Q: What does DFT (r2SCAN) give for MnAlB4 (space group Pbam)?
A: The largest atomic moment is 1.93 μB, the magnetisation is 0.00 T, the size of the spin polarisation at Fermi level is 0.00 % and the lead of parallel spins over the best other order is -20 meV per magnetic atom.

Task: estimate the DFT (r2SCAN) result for CoTcSi<sub>14</sub>N<sub>32</sub> (space group P-1, No. 2) (remark: the magnetic order is undecided).
Answer: largest atomic moment 1.64 μB and magnetisation 0.06 T

Q: What does DFT (r2SCAN) give for Mn2Al3Si (space group C2)?
A: The largest atomic moment is 2.50 μB, the magnetisation is 0.00 T, the size of the spin polarisation at Fermi level is 0.00 % and the lead of parallel spins over the best other order is -98 meV per magnetic atom.

Q: What does r²SCAN+U give for V<sub>2</sub>Mo<sub>3</sub>O<sub>12</sub> (space group Pca2<sub>1</sub>, No. 29)?
A: The largest atomic moment is 0.98 μB, the magnetisation is 0.00 T and the lead of parallel spins over the best other order is -6 meV per magnetic atom.

Q: What does DFT (r2SCAN) give for Sc<sub>3</sub>Ir<sub>2</sub>Au<sub>2</sub> (space group I4/mmm, No. 139) (remark: the magnetic order is undecided)?
A: The largest atomic moment is 0.20 μB, the magnetisation is 0.03 T, the size of the spin polarisation at Fermi level is 7 % and the lead of parallel spins over the best other order is -2 meV per magnetic atom.

Task: estimate the r²SCAN+U result for MnAlBO4 (space group Pnma).
Answer: largest atomic moment 4.21 μB, magnetisation 0.00 T and lead of parallel spins over the best other order -13 meV per magnetic atom

Q: What does DFT (r2SCAN) give for La<sub>4</sub>HfIr<sub>3</sub>O<sub>14</sub> (space group R-3m, No. 166)?
A: The largest atomic moment is 0.44 μB, the magnetisation is 0.00 T, the size of the spin polarisation at Fermi level is 0.00 % and the lead of parallel spins over the best other order is -6 meV per magnetic atom.

Task: estimate the hybrid DFT (HSE06) result for Rb<sub>2</sub>Ce<sub>2</sub>Ti<sub>3</sub>O<sub>10</sub> (space group Cmce, No. 64) (remark: the magnetic order is undecided).
Answer: largest atomic moment 0.94 μB, magnetisation 0.00 T and lead of parallel spins over the best other order 0.0 meV per magnetic atom

Q: What does DFT (r2SCAN) give for CaLa<sub>2</sub>O<sub>2</sub> (space group I4/mmm, No. 139)?
A: The largest atomic moment is 0.16 μB, the magnetisation is 0.09 T and the size of the spin polarisation at Fermi level is 1 %.

Task: estimate the DFT (r2SCAN) result for Nb<sub>2</sub>CrBC<sub>2</sub> (space group Cmcm, No. 63).
Answer: largest atomic moment 0.83 μB, magnetisation 0.00 T, size of the spin polarisation at Fermi level 0.00 % and lead of parallel spins over the best other order -29 meV per magnetic atom

Task: estimate the hybrid DFT (HSE06) result for MgNiO<sub>2</sub> (space group P4/mmm, No. 123).
Answer: largest atomic moment 1.69 μB, magnetisation 0.00 T and lead of parallel spins over the best other order -100 meV per magnetic atom

Task: estimate the DFT (r2SCAN) result for Ni<sub>4</sub>BeHg<sub>2</sub>Zn<sub>2</sub> (space group I4/mmm, No. 139) (remark: the magnetic order is undecided).
Answer: largest atomic moment 0.12 μB, magnetisation 0.02 T, size of the spin polarisation at Fermi level 2 % and lead of parallel spins over the best other order 1 meV per magnetic atom

Q: What does DFT (r2SCAN) give for Ag<sub>2</sub>BiO<sub>4</sub> (space group P4<sub>3</sub>, No. 78)?
A: The largest atomic moment is 0.34 μB, the magnetisation is 0.00 T and the lead of parallel spins over the best other order is -8.6 meV per magnetic atom.

Q: What does r²SCAN+U give for RbNiO<sub>2</sub> (space group I-42d, No. 122)?
A: The largest atomic moment is 1.80 μB, the magnetisation is 0.00 T and the lead of parallel spins over the best other order is -217 meV per magnetic atom.

Q: What does r²SCAN+rVV10 give for Na17CaMg18IrBi17 (space group P4mm) (remark: the magnetic order is undecided)?
A: The largest atomic moment is 0.10 μB, the magnetisation is 0.01 T and the size of the spin polarisation at Fermi level is 95 %.

Task: estimate the DFT (r2SCAN) result for GdRhO3 (space group Pnma) (remark: the magnetic order is undecided).
Answer: largest atomic moment 6.84 μB, magnetisation 0.00 T and lead of parallel spins over the best other order -1 meV per magnetic atom

Q: What does DFT (r2SCAN) give for Gd<sub>2</sub>O<sub>2</sub>(CO<sub>3</sub>) (space group Cmcm, No. 63)?
A: The largest atomic moment is 6.87 μB, the magnetisation is 0.00 T and the lead of parallel spins over the best other order is -3 meV per magnetic atom.

Q: What does r²SCAN+rVV10 give for Ba5Hg3O (space group I4/mcm)?
A: The largest atomic moment is 0.41 μB, the magnetisation is 0.00 T, the size of the spin polarisation at Fermi level is 31 % and the lead of parallel spins over the best other order is 68 meV per magnetic atom.

Q: What does DFT (r2SCAN) give for Ce<sub>3</sub>Ga<sub>5</sub>O<sub>12</sub> (space group Ia-3d, No. 230) (remark: the magnetic order is undecided)?
A: The largest atomic moment is 0.93 μB and the magnetisation is 0.14 T.

Q: What does r²SCAN+U+rVV10 give for LiCrF<sub>6</sub> (space group R-3, No. 148) (remark: the magnetic order is undecided)?
A: The largest atomic moment is 0.87 μB, the magnetisation is 0.13 T and the lead of parallel spins over the best other order is 1 meV per magnetic atom.

Task: estimate the DFT (r2SCAN) result for Ni21B6Sb2 (space group Fm-3m).
Answer: largest atomic moment 0.55 μB, magnetisation 0.06 T, size of the spin polarisation at Fermi level 24 % and lead of parallel spins over the best other order 17 meV per magnetic atom

Q: What does DFT (r2SCAN) give for Hf<sub>3</sub>Zr<sub>3</sub>Os<sub>4</sub>Tl<sub>3</sub> (space group I4mm, No. 107) (remark: the magnetic order is undecided)?
A: The largest atomic moment is 0.15 μB, the magnetisation is 0.00 T, the size of the spin polarisation at Fermi level is 0.00 % and the lead of parallel spins over the best other order is -1 meV per magnetic atom.

Q: What does DFT (r2SCAN) give for GdGaO<sub>3</sub> (space group Pnma, No. 62)?
A: The largest atomic moment is 6.86 μB, the magnetisation is 0.00 T and the lead of parallel spins over the best other order is -2 meV per magnetic atom.

Q: What does DFT (r2SCAN) give for CeCuSb (space group P6<sub>3</sub>/mmc, No. 194)?
A: The largest atomic moment is 1.09 μB, the magnetisation is 0.16 T, the size of the spin polarisation at Fermi level is 75 % and the lead of parallel spins over the best other order is 20 meV per magnetic atom.

Q: What does DFT (r2SCAN) give for CuV<sub>2</sub>O<sub>5</sub> (space group P-1, No. 2) (remark: the magnetic order is undecided)?
A: The largest atomic moment is 0.57 μB and the magnetisation is 0.13 T.

Task: estimate the DFT (r2SCAN) result for Y<sub>2</sub>ScSi<sub>2</sub> (space group P4/mbm, No. 127).
Answer: largest atomic moment 0.18 μB, magnetisation 0.06 T and size of the spin polarisation at Fermi level 14 %

Task: estimate the DFT (r2SCAN) result for Ba<sub>4</sub>Sn<sub>2</sub>RuO<sub>10</sub> (space group I4/mmm, No. 139) (remark: the magnetic order is undecided).
Answer: largest atomic moment 1.18 μB, magnetisation 0.10 T, size of the spin polarisation at Fermi level 87 % and lead of parallel spins over the best other order 0.0 meV per magnetic atom

Q: What does DFT (r2SCAN) give for Sc12Co6Sb (space group Im-3) (remark: the magnetic order is undecided)?
A: The largest atomic moment is 0.67 μB, the magnetisation is 0.03 T, the size of the spin polarisation at Fermi level is 56 % and the lead of parallel spins over the best other order is 2 meV per magnetic atom.

Task: estimate the r²SCAN+rVV10 result for ScZr<sub>3</sub>C<sub>3</sub> (space group C2/m, No. 12) (remark: the magnetic order is undecided).
Answer: largest atomic moment 0.07 μB, magnetisation 0.03 T and size of the spin polarisation at Fermi level 9 %

Q: What does DFT (r2SCAN) give for Sc<sub>17</sub>Ti<sub>4</sub>Ta<sub>4</sub>C<sub>21</sub> (space group P-1, No. 2) (remark: the magnetic order is undecided)?
A: The largest atomic moment is 0.05 μB, the magnetisation is 0.06 T and the size of the spin polarisation at Fermi level is 82 %.

Q: What does DFT (r2SCAN) give for Ba5W4O15 (space group P63/mmc) (remark: the magnetic order is undecided)?
A: The largest atomic moment is 0.37 μB, the magnetisation is 0.00 T, the size of the spin polarisation at Fermi level is 0.00 % and the lead of parallel spins over the best other order is -4 meV per magnetic atom.

Task: estimate the r²SCAN+U result for EuAg<sub>7</sub>Mn<sub>7</sub>InF<sub>48</sub> (space group P1, No. 1) (remark: the magnetic order is undecided).
Answer: largest atomic moment 5.80 μB, magnetisation 0.28 T and lead of parallel spins over the best other order -15.2 meV per magnetic atom